DFT results

## titanium mononitride (TiN) (No. 225), under equibiaxial tensile strain in the (111) plane, relaxed along the normal
r2SCAN results
biaxial modulus in the linear elastic regime: 604 GPa